First-principles data

EuAgBi (P63/mmc)
functional: r2SCAN+rVV10
Eu atomic magnetic moment μ(Eu): 6.92 μB
Bi atomic magnetic moment μ(Bi): -0.05 μB

C6H12CaMnO12 (No. 15)
functional: r2SCAN+U+rVV10
Mn atomic magnetic moment μ(Mn): 4.26 μB

AgPt3Pd2 (No. 164)
functional: r2SCAN
Pd atomic magnetic moment μ(Pd): 0.40 μB

LiPuH2F6 (No. 14)
functional: r2SCAN
Pu atomic magnetic moment μ(Pu): 4.40 μB

YNiRhIn (F-43m)
functional: r2SCAN
Ni atomic magnetic moment μ(Ni): 0.41 μB
Rh atomic magnetic moment μ(Rh): 0.22 μB

Ta3MnS8 (No. 186)
functional: r2SCAN
Mn atomic magnetic moment μ(Mn): 4.04 μB

YMnC2 (Cmcm)
functional: r2SCAN
Y atomic magnetic moment μ(Y): -0.06 μB
Mn atomic magnetic moment μ(Mn): 1.95 μB
C atomic magnetic moment μ(C): -0.04 μB

Rb4O2Br3 (No. 15)
functional: r2SCAN+rVV10
O atomic magnetic moment μ(O): 0.31 μB

YbPbF5 (No. 15)
functional: r2SCAN
Yb atomic magnetic moment μ(Yb): 0.97 μB

CmBr2F (R3m)
functional: r2SCAN+rVV10
Cm local moment mCm: 6.45 μB

Sc2Y (No. 63)
functional: r2SCAN
Y atomic magnetic moment μ(Y): 0.32 μB

NpSc3Ag3S8 (No. 166)
functional: r2SCAN
Np atomic magnetic moment μ(Np): 2.92 μB